DFT results

compound, system, functional, remark, C_Q(¹⁷O) [MHz]
a-InGaZnO4 (cooling rate 270 K/ps), "O atom (bonded to 2 In and 1 Ga at 1.83 to 2.30 Å), defect-free quenched configuration #4", LAK on r²SCAN geometries, such values missed their lab check; a learned potential made the glass, 5.05